Computed values

catamarcaite (Cu6GeWS8)
functional: DFT-r2SCAN
mean force-constant self-term for Cu: 79 N/m
mean force-constant self-term for Ge: 225 N/m
mean force-constant self-term for W: 478 N/m
mean force-constant self-term for S: 167 N/m

Pb2(CO3)F2 [Pbcn]
functional: DFT-r2SCAN
mean force-constant self-term for Pb: 93 N/m
mean force-constant self-term for C: 840 N/m
mean force-constant self-term for O: 355 N/m
mean force-constant self-term for F: 55 N/m

Ba3Fe2TiO9 [P6_3mc]
functional: r2SCAN+U
mean force-constant self-term for Ba: 115 N/m
mean force-constant self-term for Fe: 295 N/m
mean force-constant self-term for Ti: 354 N/m
mean force-constant self-term for O: 152 N/m

MgBeSi2As4 [I-4]
functional: DFT-r2SCAN
mean force-constant self-term for Mg: 122 N/m
mean force-constant self-term for Be: 98 N/m
mean force-constant self-term for Si: 208 N/m
mean force-constant self-term for As: 175 N/m